Calculated properties

[ωB97M-V//ωB97X-D3(BJ)] gaseous Sb(vinyl), name: vinylantimony: energy of the relaxed cation relative to the cation at the neutral geometry = -0.05 eV, anion relaxation energy (E_relaxed − E_neutral geometry) = -0.04 eV